- Ba4TiP4 (P42/nmc): r²SCAN+rVV10 shifted to the HSE06 gap ordinary refractive index at 589 nm 3.17, real part of the refractive index for E ∥ c at 589 nm 3.70
- NaSr2BiS4 (Imma): r²SCAN shifted to the HSE06 gap + spin-orbit coupling refractive index n_a at 589 nm 2.94, refractive index for 589 nm light polarised parallel to the b-axis 2.79, real part of the refractive index for E ∥ c at 589 nm 3.12
- GaSiTe (R-3m): r²SCAN+rVV10 shifted to the HSE06 gap ordinary refractive index at 589 nm 3.53, real part of the refractive index for E ∥ c at 589 nm 3.52
- Ca2BiSbO6 (R3): r²SCAN shifted to the HSE06 gap + spin-orbit coupling ordinary refractive index at 589 nm 2.20, real part of the refractive index for E ∥ c at 589 nm 2.17
- FrTcO4 (I41/amd): r²SCAN shifted to the HSE06 gap ordinary refractive index at 589 nm 1.90, real part of the refractive index for E ∥ c at 589 nm 1.88
- GdCdTiSbO7 (Imma): r²SCAN shifted to the HSE06 gap refractive index n_a at 589 nm 2.15, refractive index for 589 nm light polarised parallel to the b-axis 2.12, real part of the refractive index for E ∥ c at 589 nm 2.11
- MnIn2Se3S (P1): r²SCAN+rVV10 shifted to the HSE06 gap index of refraction at 63° to the b-axis for a wavelength of 589 nm 2.72, index of refraction at 29° to the b-axis for a wavelength of 589 nm 2.80, refractive index at 589 nm at 32° to the c axis 2.85
- CsTcHBr6 (P-1): r²SCAN+rVV10 shifted to the HSE06 gap 589 nm refractive index along an indicatrix axis inclined at 41° to a 2.15, refractive index at 589 nm at 32° to the c axis 2.35, index of refraction at 40° to the b-axis for a wavelength of 589 nm 2.48
- CeYS3 (Pnma): r²SCAN shifted to the HSE06 gap refractive index n_a at 589 nm 2.61, refractive index for 589 nm light polarised parallel to the b-axis 2.51, real part of the refractive index for E ∥ c at 589 nm 2.59
- Al2VS4 (C2/m): r²SCAN shifted to the HSE06 gap refractive index at 589 nm at 6° to the c axis 2.55, 589 nm refractive index along an indicatrix axis inclined at 49° to a 2.63, index of refraction at 39° to the b-axis for a wavelength of 589 nm 2.64
- C14H10O2N2Cl2 (P-1): r²SCAN+rVV10 shifted to the HSE06 gap index of refraction at 18° to the b-axis for a wavelength of 589 nm 1.55, 589 nm refractive index along an indicatrix axis inclined at 21° to a 2.03, refractive index at 589 nm at 24° to the c axis 2.84
- KNaTl2Cl8 (I-4): r²SCAN+rVV10 shifted to the HSE06 gap ordinary refractive index at 589 nm 1.92, real part of the refractive index for E ∥ c at 589 nm 1.86
- Rb2KUBr6 (C2/m): r²SCAN+U shifted to the HSE06 gap refractive index for 589 nm light polarised parallel to the b-axis 1.73, refractive index at 589 nm at 50° to the c axis 1.73, 589 nm refractive index along an indicatrix axis inclined at 16° to a 1.74
- NaLuCr2O8 (I-4m2): r²SCAN shifted to the HSE06 gap ordinary refractive index at 589 nm 2.20, real part of the refractive index for E ∥ c at 589 nm 2.32
- NaBaVO4 (Cmcm): r²SCAN shifted to the HSE06 gap refractive index n_a at 589 nm 1.83, refractive index for 589 nm light polarised parallel to the b-axis 1.85, real part of the refractive index for E ∥ c at 589 nm 1.87
- K2GeF4 (Cmcm): r²SCAN shifted to the HSE06 gap refractive index n_a at 589 nm 1.53, refractive index for 589 nm light polarised parallel to the b-axis 1.51, real part of the refractive index for E ∥ c at 589 nm 1.80
- Li4In3RhO8 (R-3m): r²SCAN shifted to the HSE06 gap ordinary refractive index at 589 nm 2.06, real part of the refractive index for E ∥ c at 589 nm 1.97
- C13H9FN4O4 (P-1): r²SCAN+rVV10 shifted to the HSE06 gap index of refraction at 38° to the b-axis for a wavelength of 589 nm 1.52, refractive index at 589 nm at 39° to the c axis 2.33, 589 nm refractive index along an indicatrix axis inclined at 27° to a 3.08
- CH3NH3AsO2·H2O (P21): r²SCAN+rVV10 shifted to the HSE06 gap 589 nm refractive index along an indicatrix axis inclined at 22° to a 1.61, refractive index at 589 nm at 17° to the c axis 1.67, refractive index for 589 nm light polarised parallel to the b-axis 1.67
- thiogallate-type CdAl2Se4: r²SCAN+rVV10 shifted to the HSE06 gap ordinary refractive index at 589 nm 2.51, real part of the refractive index for E ∥ c at 589 nm 2.49
- Ca2BiFeO6 (C2/m): r²SCAN+U shifted to the HSE06 gap 589 nm refractive index along an indicatrix axis inclined at 43° to a 2.38, 589 nm refractive index along an indicatrix axis inclined at 52° to a 2.42, refractive index at 589 nm at 42° to the c axis 2.48
- CuAsSe2 (Pnma): r²SCAN+rVV10 shifted to the HSE06 gap refractive index n_a at 589 nm 4.23, refractive index for 589 nm light polarised parallel to the b-axis 4.08, real part of the refractive index for E ∥ c at 589 nm 4.79
- CsRbUCl6 (P-31c): r²SCAN+U shifted to the HSE06 gap ordinary refractive index at 589 nm 1.64, real part of the refractive index for E ∥ c at 589 nm 1.62
- LaYV2O8 (I-4m2): r²SCAN shifted to the HSE06 gap ordinary refractive index at 589 nm 2.01, real part of the refractive index for E ∥ c at 589 nm 2.18
- Sm5Ru2O12 (C2/m): r²SCAN shifted to the HSE06 gap real part of the refractive index for E ∥ c at 589 nm 2.20, refractive index along a* (λ = 589 nm) 2.46, refractive index for 589 nm light polarised parallel to the b-axis 3.58
- Rb3VO3Se (P21/m): r²SCAN shifted to the HSE06 gap refractive index at 589 nm at 49° to the c axis 1.85, refractive index for 589 nm light polarised parallel to the b-axis 1.85, 589 nm refractive index along an indicatrix axis inclined at 36° to a 1.98
- LaCrOS2 (Pnma): r²SCAN shifted to the HSE06 gap refractive index n_a at 589 nm 2.76, refractive index for 589 nm light polarised parallel to the b-axis 3.24, real part of the refractive index for E ∥ c at 589 nm 2.91
- MgZrWO6 (P42nm): r²SCAN shifted to the HSE06 gap ordinary refractive index at 589 nm 2.22, real part of the refractive index for E ∥ c at 589 nm 2.29
- Cs3Bi2Cl9 (P-3m1): r²SCAN+rVV10 shifted to the HSE06 gap ordinary refractive index at 589 nm 1.98, real part of the refractive index for E ∥ c at 589 nm 1.99
- KYP2S6 (P-1): r²SCAN shifted to the HSE06 gap index of refraction at 49° to the b-axis for a wavelength of 589 nm 2.23, 589 nm refractive index along an indicatrix axis inclined at 35° to a 2.32, refractive index at 589 nm at 38° to the c axis 2.45
- Ba2As2TeO9 (P-1): r²SCAN shifted to the HSE06 gap 589 nm refractive index along an indicatrix axis inclined at 22° to a 1.80, refractive index at 589 nm at 35° to the c axis 1.88, index of refraction at 52° to the b-axis for a wavelength of 589 nm 1.88
- C2HAgN4O2 (P21/c): r²SCAN+rVV10 shifted to the HSE06 gap 589 nm refractive index along an indicatrix axis inclined at 14° to a 1.74, refractive index at 589 nm at 15° to the c axis 2.20, refractive index for 589 nm light polarised parallel to the b-axis 2.23